HSE06 predicts that Ag4Mo5O17 (space group P-1) has a computed band gap of 3.3 eV. r2SCAN predicts that Ag3Te2 (space group C2/m) has a density of 7.39 g/cm³, an energy above competing phases of 16 meV/atom and a cohesive energy of 2.71 eV/atom. r2SCAN gives Cs4KLiGa2F12 (space group R-3m) an energy of formation of -3.1 eV/atom. r2SCAN+rVV10 gives Cs₂Mg₃Te₄ (space group Ibam) a density of 4.19 g/cm³, an energy above competing phases of -55 meV/atom and a cohesive energy of 3.12 eV/atom. strained cells' levels (r2SCAN, without spin-orbit coupling) predicts that BiInTe (space group Pnma) (temperature: 300, bands: hse06, carriers: holes, doping: 19) has a holes' deformation potential of 1.9 eV. r2SCAN predicts that CuIn₂Y (space group I4/mmm) has a phonon-limited resistivity at 300 K along the best direction in r2SCAN of 13.05 μΩ cm. r2SCAN+DMFT at 600 K with a fixed double counting and with a U on the anions, paramagnetic, from the conductivity under 0.5 eV predicts that CoCr₂Se₄ (space group C2/m) (double counting: fixed, bands: r2scan, kelvin: 600, wavelength: 5000) (remark: as a metal, which may be false) has a plasma energy of the conductivity under 0.5 eV by DMFT of 2.34 eV. r2SCAN+rVV10, from the optical spectrum predicts that CHf₄O (space group P2₁/c) has a plasma energy of the free electrons of 2.95 eV. r2SCAN gives Li₈O₆Pd (space group R-3) a density of 3.43 g/cm³, an energy above competing phases of 4 meV/atom and a cohesive energy of 4.00 eV/atom. r2SCAN predicts that In₅Ni₃Y₂ (space group Cmc2₁) has a shear modulus of 33 GPa and a Young's modulus of 89 GPa. HSE06 gives Bi₆Ca₅Cl₁₂O₈ (space group Immm) a volume of 22 Å³/atom. r2SCAN+U gives KNi3(PO4)(P2O7) (space group P21/c) (remark: the magnetic order is undecided) a largest atomic moment of 1.75 μB, a magnetisation of 0.00 T and a lead of parallel spins over the best other order of -1 meV per magnetic atom. r2SCAN gives Cu₂MgSe₃SiTe(001) (space group Cm) (remark: may be polar) a surface energy of 0.8 J/m2. r2SCAN gives the (110) surface of LiRhTiO4 (space group Imma) (remark: may be polar) a surface energy of 1.3 J/m2. r2SCAN, at 300 K with vibrations predicts that chromium gallium carbide (Cr₂GaC) (space group P6₃/mmc) has a volume at 300 K with vibrations by r2SCAN of 12.01 Å³ per atom. TASK gives calcium monophosphide (CaP) (space group P-62m) a computed excess of the least direct gap over the band gap in TASK of 0.98 eV. r2SCAN predicts that CeMgSn (space group Pnma) has an energy of formation of -0.6 eV/atom. Boltzmann equation in r2SCAN+rVV10 gives AgInSeTe (space group Cc) (temperature: 300) a mean lattice thermal conductivity at 300 K by the Boltzmann equation in r2SCAN of 0.93 W/(m K), a lattice thermal conductivity in its worst direction at 300 K by the Boltzmann equation in r2SCAN of 0.87 W/(m K), a ratio of the best direction's lattice thermal conductivity to the worst's at 300 K by the Boltzmann equation in r2SCAN of 1.20, a mean width of the phonons, as a share of their frequency, at 300 K by the Boltzmann equation in r2SCAN of 6.74 % and a share of the lattice thermal conductivity that is tunnelling between modes at 300 K by the Boltzmann equation in r2SCAN of 10.86 %. r2SCAN predicts that Sc₂SnTe₄ (space group C2/m) has a bulk modulus of 37 GPa. Boltzmann equation in r2SCAN+rVV10, with As's mass set to 121.8 predicts that As₂SeTe₂ (space group R-3m) (temperature: 300, mass of: As, mass: 121.8) has a mean width of the phonons, as a share of their frequency, at 300 K by the Boltzmann equation in r2SCAN, with one element's mass changed of 12.67 %. r2SCAN predicts that ZrTaN (space group P4/nmm) has an energy of formation of -1.3 eV/atom. HSE06 gives Y3GaS2 (space group Immm) a volume of 23 Å³/atom. r2SCAN gives AsFeTa (space group Pnma) a bulk modulus of 158 GPa. r2SCAN+rVV10 gives RbTbTe₃Zn (space group Cmcm) a density of 5.66 g/cm³ and an energy above competing phases of -3 meV/atom. phonons at Γ and the response to a field (r2SCAN+rVV10) predicts that BiGa₂Se₄ (space group P4/nnc) (temperature: 900, bands: hse06, carriers: electrons, doping: 19) has a static permittivity, as AMSET was given it of 16.1 and a polar phonon's effective energy of 21 meV. derived from the Bethe-Salpeter equation (on r2SCAN's bands, from G0W0's gap), with any spin-orbit correction gives F₂KNO (space group Pnma) a photon energy of the first bright exciton, with its try's spin-orbit shift of 3.58 eV. r2SCAN gives strontium magnesium tantalate (Sr₃MgTa₂O₉) (space group P-3m1) an energy of formation of -3.3 eV/atom. Boltzmann equation in r2SCAN+U, with Cd's mass set to 300 predicts that Cd₂Mn₃O₈ (space group C2/m) (temperature: 300, mass of: Cd, mass: 300.0) has a mean width of the phonons, as a share of their frequency, at 300 K by the Boltzmann equation in r2SCAN+U, with one element's mass changed of 1.12 %, a share of the lattice thermal conductivity that is tunnelling between modes at 300 K by the Boltzmann equation in r2SCAN+U, with one element's mass changed of 2.82 %, a share of the heat-carrying phonons' scattering that is by four-phonon collisions at 300 K by the Boltzmann equation in r2SCAN+U, with one element's mass changed of 5.9 % and a free path beyond which half of the heat is carried at 300 K by the Boltzmann equation in r2SCAN+U, with one element's mass changed of 68.6 nm. r2SCAN gives Mg₅Pd₂(11-20) (space group P6₃/mmc) a surface energy of 1.0 J/m2. HSE06 predicts that CdMn2Cl6 (space group P-31m) has a computed least direct gap of 4.79 eV and a computed band gap with spin-orbit coupling of 4.62 eV. r2SCAN gives Cu2HgSnTe3S (space group Cm) a shear modulus of 21 GPa and a Young's modulus of 56 GPa. Boltzmann equation in r2SCAN gives Ag₂GeMgO₄ (space group Pc) (temperature: 300) a mean lattice thermal conductivity in r2SCAN at 300 K of 0.78 W/(m K), a lattice thermal conductivity in its worst direction at 300 K by the Boltzmann equation in r2SCAN of 0.65 W/(m K), a ratio of the best direction's lattice thermal conductivity to the worst's at 300 K by the Boltzmann equation in r2SCAN of 1.36, a mean width of the phonons, as a share of their frequency, at 300 K by the Boltzmann equation in r2SCAN of 7.30 % and a share of the lattice thermal conductivity that is tunnelling between modes at 300 K by the Boltzmann equation in r2SCAN of 47.00 %.